Simulation summary

crystal; symmetry; functional; remark; formation enthalpy [eV/atom]
TiHfCSi; Pm, No. 6; vdW-DF-cx; doubtful: it includes the strain energy of another functional's geometry; -0.78
CuCo2Ru3; P3m1, No. 156; MS0; doubtful: it includes the strain energy of another functional's geometry; 0.10